Computed values

Compound; Case; Functional; Remark; Reaction energy from total electronic energies [eV]; ΔG at 200 °C with each gas at 1 bar [eV]; ΔG at 300 °C with each gas at 1 bar [eV]; ΔG at 400 °C with each gas at 1 bar [eV]
the reaction Ru(PhEt)(chd)(g) + 16 O3(g) → Ru(s) + C6H6(g) + 8 CO2(g) + 6 H2(g) + 16 O2(g); PhEt: ethylbenzene, chd: 1,3-cyclohexadiene; optB88-vdW//rev-vdW-DF2; this method missed its lab check, putting depositions too far uphill; -53.53; -63.50; -65.41; -67.29
Mo(CH2CHCHCH2)3/NH3 process for Mo, Mo(CH2CHCHCH2)3(g) + 12 NH3(g) → Mo(s) + 12 HCN(g) + 21 H2(g); -; rev-vdW-DF2; this method missed its lab check, putting depositions too far uphill; 24.61; 6.98; 4.29; 1.56
reaction Rh(cod)Cp(g) + 13 NH3(g) → Rh(s) + 13 HCN(g) + 43/2 H2(g); cod: 1,5-cyclooctadiene; r²SCAN+rVV10//rev-vdW-DF2; this method missed its lab check, putting depositions too far uphill; 31.00; 12.65; 9.87; 7.03